Computed values

According to r2SCAN on r2SCAN+rVV10 geometries, a surface Rh atom (bonded to 9 Rh, and to 2 C of the adsorbate; 0.2 Å above the adsorbate-free surface's top heavy atom; one of 2 alike) beside reacted MgCp2 (split into C5H5Mg (on Rh) and C5H5 (on Rh)) on bare Rh(111) surface (coverage = 1.01/nm2) (remark: other products may be lower) has a Bader charge of Rh (ground state) of 0.06 e and a Bader charge of Rh (with the core hole, counting its charge) of -0.06 e.